{"formula": "Ca₃Au₂Bi₂", "sg": "Immm", "xc": "r2SCAN+rVV10", "magnetic moment per atom [μB/atom]": 0.00}
{"formula": "monoclinic silver carbonate", "xc": "r2SCAN", "magnetic moment per atom [μB/atom]": 0.00}